## CaAg2F12 (space group P-4m2)
r²SCAN+rVV10 shifted to the HSE06 gap results
ordinary refractive index at 589 nm: 2.09
c-axis refractive index at 589 nm: 2.06

## NaPu2Br6 (space group R3)
r²SCAN+rVV10 shifted to the HSE06 gap results
ordinary refractive index at 589 nm: 1.97
c-axis refractive index at 589 nm: 1.63

## KBeScTe3 (space group Cmcm)
r²SCAN+rVV10 shifted to the HSE06 gap results
refractive index n along [100] at λ = 589 nm: 3.26
refractive index n_b at 589 nm: 2.75
c-axis refractive index at 589 nm: 3.22

## AgSc(SeO3)2 (space group Pnma)
r²SCAN shifted to the HSE06 gap results
refractive index n along [100] at λ = 589 nm: 1.88
refractive index n_b at 589 nm: 1.99
c-axis refractive index at 589 nm: 1.95

## HgCrIO6 (space group P312)
r²SCAN shifted to the HSE06 gap results
ordinary refractive index at 589 nm: 2.34
c-axis refractive index at 589 nm: 2.14

## CsAg2InCl6 (space group R3)
r²SCAN+rVV10 shifted to the HSE06 gap results
ordinary refractive index at 589 nm: 1.89
c-axis refractive index at 589 nm: 1.90

## Rb2HfI4Br2 (space group I4/mmm)
r²SCAN+rVV10 shifted to the HSE06 gap results
ordinary refractive index at 589 nm: 2.14
c-axis refractive index at 589 nm: 2.06

## C14H12FeN2O6 (space group C2/c)
r²SCAN+rVV10 shifted to the HSE06 gap results
589 nm refractive index for polarization 29° off the c-axis: 1.71
refractive index n_b at 589 nm: 1.82
refractive index at 589 nm for light polarized at 27° to a: 2.16

## C4H6CuN6Na2O4 (space group P2/c)
r²SCAN+rVV10 shifted to the HSE06 gap results
589 nm refractive index for polarization 46° off the c-axis: 1.58
refractive index at 589 nm for light polarized at 14° to a: 1.67
refractive index n_b at 589 nm: 2.02

## Er4OsBr4 (space group C2/c)
r²SCAN+rVV10 shifted to the HSE06 gap results
refractive index n_b at 589 nm: 3.13
refractive index at 589 nm for light polarized at 22° to a: 3.37
589 nm refractive index for polarization 21° off the c-axis: 3.56

## C15H13ClN2O (space group P2_1)
r²SCAN+rVV10 shifted to the HSE06 gap results
refractive index n_b at 589 nm: 1.73
RI (589 nm, ⊥ bc plane): 1.84
c-axis refractive index at 589 nm: 1.96

## Na3Tl3HgCl8 (space group R-3m)
r²SCAN+rVV10 shifted to the HSE06 gap results
ordinary refractive index at 589 nm: 1.90
c-axis refractive index at 589 nm: 1.95